DD-RSH-CAM predicts that interstitial F in rutile SnO2 in P42/mnm (remark: the guest may have taken a host atom's site) has a d_min(F–Sn), q = +1 of 2.14 Å.